Simulation summary

compound	symmetry	case	functional	result
Nb2TaMo6	C2/m	-4.5% uniaxial strain along [100]	DFT-r2SCAN	near-Fermi-level density of states (DOS, window half-width ≈ 0.2 eV) 0.490 states/eV per atom; strain energy 28.17 meV/atom; σ_uniaxial (tensile > 0) -12.65 GPa
Ti3Ru	Fm-3m	-	DFT-PBEsol	calculated band-gap energy 0.00 eV
TiVPtSe6	Cm	-	r²SCAN+D3(BJ)	cell length a 13.51 Å; b 3.550 Å; unit cell dimension c 8.406 Å; theoretical density 6.620 g/cm3; average distance from each atom to its closest neighbor 2.481 Å; conventional unit cell angle β 107.2 degrees
Ga2GeN	P63/mmc	P = 12 GPa	DFT-r2SCAN	cell length a 3.069 Å; unit cell dimension c 12.43 Å; theoretical density 7.404 g/cm3; average distance from each atom to its closest neighbor 2.253 Å; d_min(N–first shell) 2.134 Å; first-shell N bond distance (max.) 2.134 Å
Sc2PSe	Pmmn	under biaxial strain of +1.5% in the (001) plane	DFT-r2SCAN	cell length a 3.854 Å; b 5.446 Å; unit cell dimension c 7.633 Å; theoretical density 4.143 g/cm3; average distance from each atom to its closest neighbor 2.632 Å; d_min(P–first shell) 2.586 Å
indium gallium telluride (In3GaTe4)	Pmmm	under uniaxial strain of -2.4% in the [010] direction	PET-OMAD-S (machine-learned potential)	strain energy 3.428 meV/atom; σ_uniaxial (tensile > 0) -1.744 GPa
Ta3SBr7	Cm	-	HSE06+D3(BJ)	calculated band-gap energy 1.60 eV
zirconium tungsten titanium telluride (Zr2WTiTe8)	C2/m	under biaxial strain of -4.5% in the (100) plane	MGGAC	near-Fermi-level density of states (DOS, window half-width ≈ 0.4 eV) 0.498 states/eV per atom